DFT results

Compound; Space group; Case; Functional; Remark; Result
GeMo2Pd2Si; Pmc21; -; HSEsol; -; theoretical electronic band gap 0.00 eV
Pd3Cu2In2; R-3m; +0.5% biaxial strain in the (0001) plane; DFT-r2SCAN; -; "DOS within ~0.2 eV of E_F 0.342 states/eV per atom; E_strained − E_unstrained 0.674 meV/atom; average in-plane normal stress (+ tensile, − compressive) 1.356 GPa"
F2LiO4Sb3; Amm2; -; PBEsol+D3(BJ); doubtful: it includes the strain energy of another functional's geometry; heat of formation -1.73 eV atom⁻¹
AgIn2Ni2Pd3; R3m; -; SevenNet-0 (machine-learned potential); without LO-TO splitting; maximum zone-center phonon frequency (no LO-TO splitting) 174 cm⁻¹
ordered Si2.5Ge1.5C; Cm; pressurized to 12 GPa; PET-MAD-S 1.6 (machine-learned potential); -; V/N 15.0 Å^3/atom
Ga3AlP2As2; Fmm2; +0.5% biaxial strain in the (100) plane; DD-r2SCANH; -; theoretical electronic band gap 1.95 eV
ordered Sr2.5Ca0.5Cd2; P4/mmm; -1% isotropic strain within the (001) plane; DFT-r2SCAN; -; "DOS within ~0.2 eV of E_F 0.792 states/eV per atom; E_strained − E_unstrained 1.222 meV/atom; average in-plane normal stress (+ tensile, − compressive) -0.452 GPa"
Cu2In2S3Te; C2; at 4 GPa; PBE0; -; theoretical direct band gap 1.939 eV